Compound & Symmetry & Case & Theory & Result \\
\hline
monoclinic MoGeAs & #8 & - & HSE06 & volume 16.5 Å³ per atom \\
tetragonal ZnBe15O16 & #115 & - & r2SCAN & net magnetic moment 0.00 μB per atom \\
Sr3LaBi3 & C2 & - & r2SCAN+rVV10 & lattice thermal conductivity in its best direction at 300 K by the Boltzmann equation in r2SCAN 1.27 W/(m K) \\
hexagonal NaBeP & #187 & temperature: 300 & Boltzmann equation in PET-MAD, on a structure that the potential relaxed and DFT didn't & share of the lattice thermal conductivity that is tunnelling between modes at 300 K by the Boltzmann equation in a learned potential 0.00 %; share of the heat-carrying phonons' scattering that is by four-phonon collisions at 300 K by the Boltzmann equation in a learned potential 24.0 %; free path beyond which half of the heat is carried at 300 K by the Boltzmann equation in a learned potential 26.1 nm; lattice thermal conductivity along a at 300 K by the Boltzmann equation in a learned potential 24.09 W/(m K); lattice thermal conductivity along b at 300 K by the Boltzmann equation in a learned potential 24.09 W/(m K); lattice thermal conductivity along c at 300 K by the Boltzmann equation in a learned potential 6.40 W/(m K) \\